DFT results

[DFT (r2SCAN)] YCu7O12 (Im-3, No. 204): EFG tensor eigenvalue Vzz for Y = 0.00 ×10²¹ V/m², EFG tensor eigenvalue Vzz for O = -13.4 ×10²¹ V/m², EFG asymmetry parameter η at the O site = 0.12, magnitude of e²qQ/h at the O site = 8.31 MHz, O NQR frequency ν_NQR (highest line) = 2.48 MHz